Calculated properties

PBEsol predicts that orthorhombic NaSi5Ge (Cmc2_1, no. 36) has an electronic density of states near the Fermi level (within about 0.4 eV) of 0.241 states/eV per atom, a maximum phonon frequency at Γ (simulation cell) of 450.2 cm⁻¹ and a mixing enthalpy with respect to Cmcm NaSi6 and Cmcm NaGe6 of 7.898 meV per atom.